crystal	symmetry	theory	V/N [Å³ per atom]
rhombohedral SnGeTe2	R3m	r2SCAN	33
orthorhombic MgV2S4	Pnnm	r2SCAN	17
Sc2Mo2C3	C2/m	r2SCAN	13
monoclinic calcium metavanadate	C2/m	r2SCAN	14
tetragonal TlYTe4	P4/mcc	r2SCAN+rVV10	32
YGeAsO6	P-31c	r2SCAN	11
CuGaAlF7	P-1	r2SCAN+D4	12
orthorhombic Sb2Se2S	Pnma	r2SCAN+rVV10	27
orthorhombic Ca2OBr2	Pnma	r2SCAN	26
orthorhombic CdZn3Se4	Pmn21	r2SCAN+rVV10	24
orthorhombic Zn2InOF5	Cmmm	r2SCAN+rVV10	12
triclinic CeBi6O12	P-1	r2SCAN	16
trigonal Li3TaMo2Os2Ir4	P-3m1	r2SCAN+rVV10	14
Cs2RbBi2NbV2O12	C2/c	PBEsol	18
monoclinic KHgSbTe3	P21/c	r2SCAN	36
rhombohedral MgNiO2	R-3m	r2SCAN+U+rVV10	9